First-principles data

## Ta substituting for Ru in amorphous Ru₃₇Ta₃₇N₂₆, unweighted average over sites
RPBE on r²SCAN geometries results
remark: not checked against measurements; a learned potential made the glass; only 1 site gave a value; sites were chosen for an easy hop of the host's atom
dopant–vacancy pair binding energy, adjacent Ru vacancy, positive if attractive: 0.10 eV

## single layer of NbOI₂-type NbOBr₂, ε_biaxial = -1%, optimised from a polar initial guess
r²SCAN results
remark: the same calculation in r2SCAN+rVV10 missed its lab check
chain-axis polar displacement of the metal ions: 0.090 angstrom